Calculations on a film of tetragonal CuGaS2(101) on orthorhombic CdP2(110) with r2SCAN+rVV10 with HSE06 band edges yield a ΔEv (CuGaS2 relative to CdP2) of -0.0729 eV and a ΔEc (CuGaS2 relative to CdP2) of -0.00647 eV.